Relaxed structures from a DFT study of Cr on Nb's site at the 1/2⟨111⟩ edge dislocation in Nb (Im-3m)

They can include metastable forms and reference structures, such as a clean host or a free molecule. Learned potentials proposed many of the starting structures, and made any amorphous part.

The defect in the dipole's cell (CrNb413), relaxed in PBEsol with the first 233 atoms held:
414
Lattice="32.6508 0 0 0.5205 27.8185 -2.6723 0 0 8.0168" pbc="T T T"
Nb 3.41 17.716 -1.375
Nb 6.192 17.789 -1.361
Nb 11.879 22.409 -1.353
Nb 14.924 26.809 -1.356
Nb 11.954 26.943 -1.353
Nb 9.033 27.004 -1.351
Nb 8.995 17.804 -1.336
Nb 11.789 17.762 -1.32
Nb 3.279 22.367 -1.34
Nb 6.155 22.422 -1.344
Nb 9.017 22.437 -1.348
Nb 3.171 26.859 -1.346
Nb 6.121 26.969 -1.348
Nb 3.302 5.685 -0.053
Nb 6.39 5.885 -0.086
Nb 30.233 0.993 -0.014
Nb 0.581 1.146 -0.026
Nb 15.481 1.141 0.003
Nb 3.584 1.307 -0.032
Nb 12.477 1.31 0.004
Nb 6.557 1.438 -0.029
Nb 9.505 1.443 -0.002
Nb 21.5 5.403 -0.008
Nb 24.36 5.384 -0.013
Nb 27.224 5.407 -0.016
Nb 18.624 5.462 0.002
Nb 30.104 5.469 -0.021
Nb 0.351 5.561 -0.037
Nb 15.724 5.557 0.021
Nb 12.765 5.692 0.037
Nb 16.091 10.279 -0.03
Nb 32.67 10.267 0.012
Nb 2.693 10.448 0
Nb 13.425 10.468 -0.014
Nb 5.356 10.669 -0.003
Nb 10.761 10.688 -0.009
Nb 8.059 10.792 -0.005
Nb 2.559 15.285 -0.034
Nb 13.566 15.306 0.016
Nb 5.293 15.411 -0.029
Nb 10.831 15.423 0.014
Nb 8.061 15.461 -0.008
Nb 5.227 20.105 -0.019
Nb 8.063 20.132 -0.009
Nb 10.899 20.116 -0.001
Nb 2.25 24.59 0.007
Nb 13.863 24.626 -0.031
Nb 5.172 24.683 -0.001
Nb 8.065 24.728 -0.011
Nb 10.952 24.707 -0.021
Nb 9.659 5.895 0.06
Nb 4.67 8.166 1.25
Nb 7.227 8.385 1.241
Nb 20.5 3.145 1.339
Nb 23.394 3.094 1.328
Nb 26.281 3.11 1.319
Nb 17.57 3.249 1.349
Nb 29.187 3.184 1.31
Nb 32.135 3.3 1.299
Nb 2.482 3.455 1.286
Nb 5.515 3.633 1.29
Nb 8.533 3.694 1.328
Nb 20.587 7.726 1.312
Nb 23.418 7.691 1.316
Nb 26.255 7.699 1.328
Nb 29.085 7.746 1.334
Nb 17.778 7.8 1.318
Nb 31.895 7.833 1.331
Nb 15.009 7.916 1.344
Nb 2.006 7.959 1.305
Nb 1.711 12.812 1.332
Nb 4.395 12.996 1.317
Nb 12.624 12.958 1.338
Nb 7.131 13.103 1.322
Nb 9.905 13.091 1.343
Nb 4.333 17.747 1.3
Nb 7.125 17.8 1.319
Nb 9.928 17.796 1.343
Nb 4.239 22.39 1.33
Nb 7.11 22.431 1.327
Nb 9.97 22.432 1.323
Nb 12.837 22.391 1.317
Nb 1.178 26.762 1.334
Nb 4.16 26.903 1.324
Nb 12.938 26.906 1.319
Nb 7.095 26.991 1.324
Nb 10.002 26.994 1.32
Nb 14.587 3.4 1.363
Nb 11.556 3.588 1.361
Nb 12.324 8.103 1.392
Nb 9.76 8.363 1.449
Nb 12.713 17.734 1.354
Nb 1.583 1.199 2.643
Nb 4.579 1.356 2.639
Nb 7.54 1.46 2.65
Nb 31.067 5.497 2.647
Nb 1.327 5.598 2.631
Nb 4.307 5.744 2.611
Nb 7.445 5.911 2.619
Nb 16.988 10.227 2.637
Nb 3.465 15.334 2.638
Nb 6.213 15.436 2.649
Nb 3.344 20.066 2.65
Nb 11.918 24.685 2.648
Nb 31.23 1.042 2.654
Nb 16.484 1.085 2.673
Nb 13.477 1.254 2.675
Nb 10.491 1.409 2.674
Nb 19.585 5.438 2.669
Nb 22.454 5.392 2.662
Nb 25.314 5.388 2.658
Nb 28.182 5.424 2.655
Nb 16.697 5.521 2.687
Nb 13.761 5.641 2.702
Nb 10.708 5.841 2.738
Nb 0.913 10.322 2.68
Nb 14.311 10.4 2.653
Nb 3.578 10.52 2.668
Nb 11.655 10.622 2.663
Nb 6.257 10.727 2.669
Nb 8.96 10.781 2.669
Nb 11.748 15.392 2.689
Nb 8.987 15.458 2.673
Nb 6.172 20.118 2.656
Nb 9.008 20.131 2.667
Nb 11.842 20.102 2.672
Nb 3.228 24.626 2.676
Nb 6.139 24.705 2.668
Nb 9.026 24.729 2.659
Nb 5.519 8.267 3.889
Nb 21.468 3.121 4.008
Nb 24.356 3.092 3.997
Nb 27.246 3.13 3.988
Nb 18.552 3.208 4.018
Nb 30.165 3.218 3.98
Nb 0.478 3.348 3.967
Nb 15.587 3.345 4.031
Nb 3.492 3.516 3.958
Nb 12.568 3.525 4.036
Nb 6.523 3.672 3.973
Nb 9.539 3.677 4.014
Nb 21.529 7.71 3.985
Nb 24.364 7.689 3.992
Nb 27.2 7.711 4.003
Nb 18.711 7.77 3.987
Nb 30.025 7.771 4.008
Nb 0.172 7.871 3.996
Nb 15.926 7.873 4.006
Nb 2.905 8.016 3.965
Nb 13.208 8.029 4.043
Nb 8.07 8.384 3.988
Nb 2.602 12.876 4
Nb 13.518 12.897 4.004
Nb 5.299 13.046 3.986
Nb 8.057 13.111 4.001
Nb 10.819 13.059 4.019
Nb 5.261 17.772 3.977
Nb 8.06 17.805 4
Nb 10.86 17.782 4.021
Nb 5.198 22.408 4.001
Nb 8.063 22.436 3.999
Nb 10.923 22.423 3.994
Nb 2.176 26.812 4.002
Nb 5.144 26.94 3.997
Nb 13.928 26.86 3.991
Nb 8.065 27.003 3.995
Nb 10.976 26.972 3.992
Nb 10.613 8.295 4.126
Nb 17.484 1.03 5.343
Nb 32.231 1.093 5.322
Nb 14.479 1.197 5.348
Nb 2.585 1.254 5.315
Nb 5.571 1.402 5.312
Nb 11.483 1.362 5.349
Nb 8.523 1.462 5.334
Nb 20.543 5.418 5.339
Nb 23.407 5.386 5.333
Nb 26.268 5.395 5.329
Nb 29.142 5.445 5.326
Nb 32.032 5.528 5.313
Nb 2.31 5.639 5.299
Nb 5.342 5.82 5.266
Nb 15.199 10.337 5.321
Nb 1.804 10.383 5.349
Nb 12.541 10.544 5.335
Nb 4.464 10.599 5.34
Nb 9.86 10.743 5.339
Nb 7.158 10.771 5.339
Nb 4.376 15.377 5.312
Nb 7.136 15.454 5.328
Nb 4.285 20.088 5.324
Nb 7.117 20.128 5.332
Nb 9.954 20.126 5.343
Nb 12.782 20.083 5.344
Nb 4.203 24.656 5.346
Nb 7.102 24.72 5.337
Nb 9.988 24.722 5.328
Nb 12.888 24.658 5.317
Nb 17.661 5.49 5.352
Nb 14.746 5.596 5.37
Nb 11.752 5.76 5.393
Nb 8.58 5.912 5.356
Nb 31.768 10.217 5.36
Nb 9.91 15.445 5.353
Nb 12.66 15.353 5.362
Nb 31.147 3.257 6.648
Nb 1.477 3.4 6.634
Nb 4.504 3.579 6.631
Nb 3.794 8.084 6.621
Nb 6.368 8.347 6.551
Nb 22.432 3.104 6.676
Nb 25.318 3.097 6.667
Nb 19.529 3.174 6.687
Nb 28.215 3.155 6.657
Nb 16.581 3.294 6.699
Nb 13.58 3.459 6.709
Nb 10.547 3.64 6.699
Nb 7.53 3.692 6.659
Nb 19.647 7.746 6.658
Nb 22.473 7.699 6.658
Nb 25.31 7.691 6.669
Nb 28.143 7.726 6.677
Nb 16.848 7.834 6.669
Nb 30.961 7.8 6.679
Nb 1.093 7.912 6.66
Nb 14.101 7.968 6.701
Nb 8.903 8.386 6.742
Nb 14.409 12.833 6.669
Nb 3.497 12.938 6.667
Nb 11.725 13.014 6.689
Nb 6.211 13.083 6.66
Nb 8.982 13.107 6.681
Nb 11.458 8.194 6.768
Nb 27.96 17.235 -1.363
Nb 30.619 17.438 -1.369
Nb 0.663 17.593 -1.376
Nb 20.659 22.075 -1.375
Nb 17.665 22.232 -1.376
Nb 14.758 22.341 -1.363
Nb 20.941 26.462 -1.357
Nb 17.936 26.637 -1.36
Nb 22.578 17.087 -1.339
Nb 25.264 17.072 -1.335
Nb 19.923 17.325 -1.332
Nb 17.261 17.517 -1.324
Nb 14.549 17.661 -1.318
Nb 23.924 21.786 -1.333
Nb 27.1 22.011 -1.316
Nb 30.106 22.16 -1.316
Nb 33.036 22.279 -1.331
Nb 23.897 26.344 -1.348
Nb 26.832 26.401 -1.334
Nb 29.818 26.549 -1.329
Nb 32.826 26.709 -1.335
Nb 22.018 19.598 -0.081
Nb 21.443 0.849 -0.003
Nb 24.352 0.813 -0.008
Nb 27.267 0.866 -0.011
Nb 18.485 0.975 -0.002
Nb 21.572 10.048 -0.038
Nb 24.372 10.017 -0.018
Nb 27.173 10.045 0.005
Nb 18.805 10.14 -0.039
Nb 29.945 10.133 0.013
Nb 24.379 14.706 -0.018
Nb 21.624 14.783 -0.028
Nb 27.137 14.771 -0.007
Nb 29.832 14.943 -0.023
Nb 18.934 14.963 -0.008
Nb 16.262 15.145 0.005
Nb 32.509 15.121 -0.029
Cr 24.387 19.241 -0.021
Nb 26.757 19.578 0.049
Nb 19.295 19.83 -0.034
Nb 29.476 19.802 0.005
Nb 32.246 19.94 -0.018
Nb 2.399 20.038 -0.024
Nb 16.524 19.968 -0.009
Nb 13.724 20.06 -0.001
Nb 22.886 24.119 -0.027
Nb 25.871 24.107 0.005
Nb 19.845 24.312 -0.046
Nb 28.908 24.281 0.024
Nb 16.824 24.492 -0.041
Nb 31.931 24.455 0.018
Nb 20.691 12.45 1.3
Nb 23.448 12.367 1.311
Nb 26.224 12.38 1.333
Nb 28.976 12.478 1.341
Nb 17.978 12.595 1.306
Nb 31.682 12.636 1.337
Nb 15.302 12.774 1.32
Nb 23.499 17.078 1.3
Nb 26.186 17.076 1.304
Nb 20.808 17.256 1.329
Nb 28.846 17.301 1.3
Nb 18.153 17.463 1.339
Nb 31.513 17.492 1.295
Nb 1.575 17.637 1.294
Nb 24.827 21.78 1.295
Nb 21.657 22.03 1.288
Nb 18.653 22.19 1.29
Nb 31.095 22.202 1.349
Nb 1.354 22.31 1.337
Nb 15.726 22.31 1.305
Nb 24.867 26.34 1.332
Nb 21.929 26.419 1.319
Nb 27.819 26.438 1.342
Nb 18.937 26.584 1.312
Nb 30.817 26.599 1.341
Nb 15.926 26.754 1.314
Nb 15.462 17.617 1.35
Nb 28.096 22.048 1.35
Nb 22.715 19.499 2.544
Nb 22.502 10.03 2.638
Nb 19.722 10.103 2.632
Nb 22.534 14.747 2.639
Nb 30.728 14.998 2.646
Nb 0.754 15.178 2.64
Nb 20.146 19.76 2.618
Nb 0.531 19.974 2.649
Nb 20.858 24.247 2.639
Nb 17.83 24.436 2.629
Nb 14.847 24.587 2.639
Nb 22.417 0.826 2.669
Nb 25.319 0.818 2.661
Nb 19.477 0.927 2.669
Nb 28.249 0.902 2.66
Nb 25.306 10.02 2.663
Nb 28.102 10.066 2.682
Nb 30.859 10.174 2.686
Nb 25.303 14.709 2.664
Nb 28.043 14.82 2.662
Nb 19.826 14.896 2.658
Nb 17.153 15.082 2.672
Nb 14.47 15.257 2.686
Nb 25.21 19.382 2.684
Nb 27.747 19.642 2.703
Nb 30.413 19.847 2.66
Nb 17.438 19.926 2.653
Nb 14.658 20.033 2.67
Nb 23.87 24.097 2.656
Nb 26.882 24.157 2.674
Nb 29.923 24.341 2.693
Nb 32.926 24.505 2.686
Nb 21.602 12.408 3.972
Nb 24.374 12.362 3.99
Nb 27.149 12.401 4.009
Nb 18.875 12.539 3.974
Nb 29.883 12.525 4.013
Nb 16.191 12.712 3.988
Nb 32.576 12.694 4.008
Nb 24.382 17.014 3.991
Nb 21.691 17.169 4
Nb 27.075 17.153 3.983
Nb 19.036 17.39 4.011
Nb 29.735 17.365 3.975
Nb 32.411 17.543 3.968
Nb 16.364 17.569 4.022
Nb 2.486 17.68 3.967
Nb 13.637 17.701 4.027
Nb 22.744 21.927 3.968
Nb 26.004 21.914 4.018
Nb 19.651 22.142 3.976
Nb 29.105 22.113 4.015
Nb 32.066 22.242 4.015
Nb 2.315 22.34 4.006
Nb 16.695 22.274 3.975
Nb 13.799 22.367 3.986
Nb 22.913 26.376 3.996
Nb 25.85 26.364 4.006
Nb 19.936 26.526 3.986
Nb 28.821 26.496 4.015
Nb 16.928 26.698 3.985
Nb 31.824 26.656 4.012
Nb 23.385 0.816 5.338
Nb 26.29 0.834 5.332
Nb 20.463 0.886 5.34
Nb 29.237 0.945 5.331
Nb 23.437 10.021 5.317
Nb 26.241 10.028 5.344
Nb 20.645 10.071 5.305
Nb 17.893 10.182 5.307
Nb 23.454 14.713 5.316
Nb 26.225 14.739 5.342
Nb 20.72 14.835 5.321
Nb 28.939 14.878 5.326
Nb 18.041 15.019 5.341
Nb 31.616 15.06 5.317
Nb 1.652 15.235 5.31
Nb 23.564 19.387 5.293
Nb 21.029 19.671 5.285
Nb 18.358 19.875 5.328
Nb 31.331 19.898 5.336
Nb 1.464 20.008 5.321
Nb 15.589 20.001 5.342
Nb 24.886 24.093 5.339
Nb 21.874 24.176 5.32
Nb 18.831 24.375 5.3
Nb 15.831 24.543 5.307
Nb 29.026 10.097 5.357
Nb 15.368 15.201 5.354
Nb 26.058 19.485 5.438
Nb 28.628 19.73 5.37
Nb 27.896 24.221 5.356
Nb 30.925 24.4 5.364
Nb 1.263 24.549 5.353
Nb 22.525 12.384 6.647
Nb 19.78 12.49 6.644
Nb 25.301 12.365 6.669
Nb 28.062 12.44 6.683
Nb 30.783 12.579 6.684
Nb 17.082 12.653 6.656
Nb 0.817 12.756 6.678

The defect in the dipole's cell (CrNb413), relaxed in PBEsol with the first 234 atoms held:
414
Lattice="32.6508 0 0 0.5205 27.8185 -2.6723 0 0 8.0168" pbc="T T T"
Nb 6.192 17.789 -1.361
Nb 11.879 22.409 -1.353
Nb 14.924 26.809 -1.356
Nb 11.954 26.943 -1.353
Nb 9.033 27.004 -1.351
Nb 8.995 17.804 -1.336
Nb 11.789 17.762 -1.32
Nb 6.155 22.422 -1.344
Nb 9.017 22.437 -1.348
Nb 3.171 26.859 -1.346
Nb 6.121 26.969 -1.348
Nb 3.302 5.685 -0.053
Nb 6.39 5.885 -0.086
Nb 18.482 0.978 -0.004
Nb 0.581 1.146 -0.026
Nb 15.481 1.141 0.003
Nb 3.584 1.307 -0.032
Nb 12.477 1.31 0.004
Nb 6.557 1.438 -0.029
Nb 9.505 1.443 -0.002
Nb 21.5 5.403 -0.008
Nb 24.36 5.384 -0.013
Nb 27.224 5.407 -0.016
Nb 18.624 5.462 0.002
Nb 30.104 5.469 -0.021
Nb 0.351 5.561 -0.037
Nb 15.724 5.557 0.021
Nb 12.765 5.692 0.037
Nb 16.091 10.279 -0.03
Nb 32.67 10.267 0.012
Nb 2.693 10.448 0
Nb 13.425 10.468 -0.014
Nb 5.356 10.669 -0.003
Nb 10.761 10.688 -0.009
Nb 8.059 10.792 -0.005
Nb 13.566 15.306 0.016
Nb 5.293 15.411 -0.029
Nb 10.831 15.423 0.014
Nb 8.061 15.461 -0.008
Nb 5.227 20.105 -0.019
Nb 8.063 20.132 -0.009
Nb 10.899 20.116 -0.001
Nb 13.72 20.061 -0.001
Nb 13.863 24.626 -0.031
Nb 5.172 24.683 -0.001
Nb 8.065 24.728 -0.011
Nb 10.952 24.707 -0.021
Nb 9.659 5.895 0.06
Nb 4.67 8.166 1.25
Nb 7.227 8.385 1.241
Nb 20.5 3.145 1.339
Nb 23.394 3.094 1.328
Nb 26.281 3.11 1.319
Nb 17.57 3.249 1.349
Nb 29.187 3.184 1.31
Nb 32.135 3.3 1.299
Nb 2.482 3.455 1.286
Nb 5.515 3.633 1.29
Nb 8.533 3.694 1.328
Nb 20.587 7.726 1.312
Nb 23.418 7.691 1.316
Nb 26.255 7.699 1.328
Nb 29.085 7.746 1.334
Nb 17.778 7.8 1.318
Nb 31.895 7.833 1.331
Nb 15.009 7.916 1.344
Nb 2.006 7.959 1.305
Nb 15.299 12.77 1.318
Nb 4.395 12.996 1.317
Nb 12.624 12.958 1.338
Nb 7.131 13.103 1.322
Nb 9.905 13.091 1.343
Nb 4.333 17.747 1.3
Nb 7.125 17.8 1.319
Nb 9.928 17.796 1.343
Nb 4.239 22.39 1.33
Nb 7.11 22.431 1.327
Nb 9.97 22.432 1.323
Nb 12.837 22.391 1.317
Nb 1.178 26.762 1.334
Nb 15.924 26.755 1.314
Nb 4.16 26.903 1.324
Nb 12.938 26.906 1.319
Nb 7.095 26.991 1.324
Nb 10.002 26.994 1.32
Nb 14.587 3.4 1.363
Nb 11.556 3.588 1.361
Nb 12.324 8.103 1.392
Nb 9.76 8.363 1.449
Nb 12.713 17.734 1.354
Nb 1.583 1.199 2.643
Nb 4.579 1.356 2.639
Nb 7.54 1.46 2.65
Nb 31.067 5.497 2.647
Nb 1.327 5.598 2.631
Nb 4.307 5.744 2.611
Nb 7.445 5.911 2.619
Nb 16.988 10.227 2.637
Nb 3.465 15.334 2.638
Nb 6.213 15.436 2.649
Nb 14.843 24.587 2.638
Nb 11.918 24.685 2.648
Nb 31.23 1.042 2.654
Nb 16.484 1.085 2.673
Nb 13.477 1.254 2.675
Nb 10.491 1.409 2.674
Nb 19.585 5.438 2.669
Nb 22.454 5.392 2.662
Nb 25.314 5.388 2.658
Nb 28.182 5.424 2.655
Nb 16.697 5.521 2.687
Nb 13.761 5.641 2.702
Nb 10.708 5.841 2.738
Nb 0.913 10.322 2.68
Nb 14.311 10.4 2.653
Nb 3.578 10.52 2.668
Nb 11.655 10.622 2.663
Nb 6.257 10.727 2.669
Nb 8.96 10.781 2.669
Nb 14.467 15.253 2.684
Nb 11.748 15.392 2.689
Nb 8.987 15.458 2.673
Nb 6.172 20.118 2.656
Nb 9.008 20.131 2.667
Nb 11.842 20.102 2.672
Nb 3.228 24.626 2.676
Nb 6.139 24.705 2.668
Nb 9.026 24.729 2.659
Nb 5.519 8.267 3.889
Nb 21.468 3.121 4.008
Nb 24.356 3.092 3.997
Nb 27.246 3.13 3.988
Nb 18.552 3.208 4.018
Nb 30.165 3.218 3.98
Nb 0.478 3.348 3.967
Nb 15.587 3.345 4.031
Nb 3.492 3.516 3.958
Nb 12.568 3.525 4.036
Nb 6.523 3.672 3.973
Nb 9.539 3.677 4.014
Nb 21.529 7.71 3.985
Nb 24.364 7.689 3.992
Nb 27.2 7.711 4.003
Nb 18.711 7.77 3.987
Nb 30.025 7.771 4.008
Nb 0.172 7.871 3.996
Nb 15.926 7.873 4.006
Nb 2.905 8.016 3.965
Nb 13.208 8.029 4.043
Nb 8.07 8.384 3.988
Nb 2.602 12.876 4
Nb 13.518 12.897 4.004
Nb 5.299 13.046 3.986
Nb 8.057 13.111 4.001
Nb 10.819 13.059 4.019
Nb 13.632 17.699 4.026
Nb 5.261 17.772 3.977
Nb 8.06 17.805 4
Nb 10.86 17.782 4.021
Nb 5.198 22.408 4.001
Nb 8.063 22.436 3.999
Nb 10.923 22.423 3.994
Nb 13.797 22.369 3.985
Nb 2.176 26.812 4.002
Nb 5.144 26.94 3.997
Nb 13.928 26.86 3.991
Nb 8.065 27.003 3.995
Nb 10.976 26.972 3.992
Nb 10.613 8.295 4.126
Nb 17.484 1.03 5.343
Nb 32.231 1.093 5.322
Nb 14.479 1.197 5.348
Nb 2.585 1.254 5.315
Nb 5.571 1.402 5.312
Nb 11.483 1.362 5.349
Nb 8.523 1.462 5.334
Nb 20.543 5.418 5.339
Nb 23.407 5.386 5.333
Nb 26.268 5.395 5.329
Nb 29.142 5.445 5.326
Nb 32.032 5.528 5.313
Nb 2.31 5.639 5.299
Nb 5.342 5.82 5.266
Nb 17.893 10.18 5.306
Nb 15.199 10.337 5.321
Nb 1.804 10.383 5.349
Nb 12.541 10.544 5.335
Nb 4.464 10.599 5.34
Nb 9.86 10.743 5.339
Nb 7.158 10.771 5.339
Nb 4.376 15.377 5.312
Nb 7.136 15.454 5.328
Nb 4.285 20.088 5.324
Nb 7.117 20.128 5.332
Nb 9.954 20.126 5.343
Nb 12.782 20.083 5.344
Nb 4.203 24.656 5.346
Nb 7.102 24.72 5.337
Nb 9.988 24.722 5.328
Nb 12.888 24.658 5.317
Nb 17.661 5.49 5.352
Nb 14.746 5.596 5.37
Nb 11.752 5.76 5.393
Nb 8.58 5.912 5.356
Nb 9.91 15.445 5.353
Nb 12.66 15.353 5.362
Nb 31.147 3.257 6.648
Nb 1.477 3.4 6.634
Nb 4.504 3.579 6.631
Nb 3.794 8.084 6.621
Nb 6.368 8.347 6.551
Nb 22.432 3.104 6.676
Nb 25.318 3.097 6.667
Nb 19.529 3.174 6.687
Nb 28.215 3.155 6.657
Nb 16.581 3.294 6.699
Nb 13.58 3.459 6.709
Nb 10.547 3.64 6.699
Nb 7.53 3.692 6.659
Nb 19.647 7.746 6.658
Nb 22.473 7.699 6.658
Nb 25.31 7.691 6.669
Nb 28.143 7.726 6.677
Nb 16.848 7.834 6.669
Nb 30.961 7.8 6.679
Nb 1.093 7.912 6.66
Nb 14.101 7.968 6.701
Nb 8.903 8.386 6.742
Nb 14.409 12.833 6.669
Nb 3.497 12.938 6.667
Nb 11.725 13.014 6.689
Nb 6.211 13.083 6.66
Nb 8.982 13.107 6.681
Nb 11.458 8.194 6.768
Nb 25.288 17.024 -1.359
Nb 22.597 17.125 -1.35
Nb 27.979 17.2 -1.361
Nb 30.634 17.424 -1.371
Nb 0.666 17.594 -1.378
Nb 3.406 17.718 -1.376
Nb 23.768 21.901 -1.357
Nb 20.635 22.089 -1.378
Nb 17.664 22.235 -1.375
Nb 14.759 22.339 -1.363
Nb 20.928 26.479 -1.361
Nb 17.926 26.645 -1.361
Nb 19.931 17.327 -1.342
Nb 17.263 17.514 -1.329
Nb 14.553 17.659 -1.32
Nb 27.015 21.952 -1.312
Nb 30.083 22.158 -1.328
Nb 33.031 22.28 -1.332
Nb 3.276 22.368 -1.341
Nb 23.898 26.354 -1.347
Nb 26.835 26.389 -1.336
Nb 29.813 26.541 -1.331
Nb 32.821 26.707 -1.335
Nb 21.901 19.591 -0.09
Nb 24.357 0.813 -0.011
Nb 21.444 0.855 -0.007
Nb 27.268 0.86 -0.015
Nb 30.229 0.988 -0.017
Nb 21.571 10.049 -0.037
Nb 24.369 10.017 -0.02
Nb 27.17 10.043 0.006
Nb 18.805 10.141 -0.039
Nb 29.945 10.131 0.015
Nb 24.373 14.708 -0.024
Nb 21.626 14.793 -0.027
Nb 27.137 14.765 -0.001
Nb 29.84 14.929 -0.02
Nb 18.936 14.961 -0.009
Nb 16.264 15.143 0.004
Nb 32.514 15.117 -0.029
Nb 2.556 15.288 -0.036
Nb 24.438 19.385 -0.022
Nb 19.266 19.821 -0.029
Nb 29.526 19.789 0.018
Nb 32.255 19.942 -0.012
Nb 2.401 20.042 -0.023
Nb 16.518 19.961 -0.01
Nb 22.866 24.141 -0.018
Nb 25.873 24.102 0.007
Nb 19.827 24.32 -0.046
Nb 28.89 24.268 0.016
Nb 31.914 24.449 0.018
Nb 16.817 24.495 -0.042
Nb 2.244 24.59 0.006
Nb 26.94 19.525 0.093
Nb 23.445 12.371 1.309
Nb 26.221 12.378 1.331
Nb 20.689 12.451 1.3
Nb 28.973 12.475 1.342
Nb 17.978 12.596 1.307
Nb 31.683 12.633 1.338
Nb 1.71 12.815 1.33
Nb 23.487 17.059 1.328
Nb 26.173 17.098 1.333
Nb 20.819 17.26 1.334
Nb 28.861 17.289 1.311
Nb 18.159 17.46 1.342
Nb 31.521 17.493 1.303
Nb 1.574 17.64 1.295
Nb 21.656 22.014 1.282
Nb 18.639 22.191 1.29
Nb 1.349 22.313 1.338
Nb 15.721 22.308 1.304
Nb 24.879 26.338 1.328
Nb 21.93 26.42 1.314
Nb 27.819 26.434 1.338
Nb 18.934 26.584 1.311
Nb 30.814 26.597 1.341
Nb 15.46 17.615 1.351
Nb 24.96 21.772 1.4
Nb 28.083 22.051 1.363
Nb 31.077 22.201 1.355
Nb 22.501 10.032 2.639
Nb 19.722 10.104 2.633
Nb 22.535 14.754 2.644
Nb 30.731 14.997 2.648
Nb 0.756 15.179 2.641
Nb 22.891 19.542 2.575
Nb 20.2 19.771 2.622
Nb 3.34 20.067 2.649
Nb 20.841 24.259 2.625
Nb 17.814 24.443 2.626
Nb 22.42 0.825 2.666
Nb 25.324 0.82 2.66
Nb 19.476 0.93 2.668
Nb 28.249 0.898 2.659
Nb 25.303 10.021 2.662
Nb 28.1 10.066 2.683
Nb 30.86 10.173 2.687
Nb 25.299 14.711 2.658
Nb 28.045 14.808 2.665
Nb 19.832 14.907 2.658
Nb 17.157 15.086 2.671
Cr 25.267 19.256 2.681
Nb 27.643 19.634 2.714
Nb 17.451 19.924 2.654
Nb 30.39 19.854 2.672
Nb 0.527 19.981 2.652
Nb 14.66 20.031 2.67
Nb 23.872 24.102 2.654
Nb 26.86 24.131 2.687
Nb 29.904 24.331 2.697
Nb 32.919 24.502 2.686
Nb 21.604 12.419 3.974
Nb 24.368 12.363 3.99
Nb 27.142 12.401 4.011
Nb 18.878 12.543 3.975
Nb 29.883 12.521 4.015
Nb 16.193 12.714 3.988
Nb 32.578 12.693 4.007
Nb 24.408 17.068 3.968
Nb 27.092 17.113 3.976
Nb 21.71 17.2 3.997
Nb 19.05 17.404 4.004
Nb 29.745 17.361 3.972
Nb 32.417 17.545 3.966
Nb 16.366 17.567 4.018
Nb 2.49 17.681 3.966
Nb 25.869 21.812 4.022
Nb 22.647 21.988 3.96
Nb 19.628 22.146 3.955
Nb 29.082 22.098 4.022
Nb 32.065 22.241 4.02
Nb 2.316 22.343 4.007
Nb 16.693 22.274 3.971
Nb 22.914 26.387 3.99
Nb 25.85 26.352 4.008
Nb 19.932 26.534 3.982
Nb 28.81 26.479 4.012
Nb 31.815 26.649 4.01
Nb 16.924 26.701 3.984
Nb 23.6 19.474 5.218
Nb 23.39 0.813 5.337
Nb 26.293 0.834 5.329
Nb 20.463 0.89 5.339
Nb 29.235 0.94 5.33
Nb 23.433 10.021 5.317
Nb 26.237 10.028 5.342
Nb 20.643 10.073 5.305
Nb 23.449 14.731 5.314
Nb 26.22 14.726 5.339
Nb 20.727 14.846 5.325
Nb 28.947 14.866 5.332
Nb 18.048 15.024 5.339
Nb 31.625 15.055 5.317
Nb 1.654 15.235 5.311
Nb 21.036 19.69 5.266
Nb 18.356 19.878 5.315
Nb 31.331 19.896 5.329
Nb 1.465 20.012 5.32
Nb 15.591 19.998 5.337
Nb 24.857 24.097 5.339
Nb 21.852 24.2 5.314
Nb 18.822 24.385 5.298
Nb 15.829 24.544 5.307
Nb 29.025 10.094 5.358
Nb 31.767 10.219 5.358
Nb 15.369 15.201 5.352
Nb 26.093 19.405 5.378
Nb 28.636 19.71 5.363
Nb 27.876 24.196 5.355
Nb 30.916 24.392 5.365
Nb 1.26 24.549 5.355
Nb 22.519 12.386 6.648
Nb 19.78 12.493 6.645
Nb 25.295 12.366 6.669
Nb 28.064 12.429 6.686
Nb 30.786 12.574 6.686
Nb 17.084 12.653 6.655
Nb 0.819 12.753 6.678
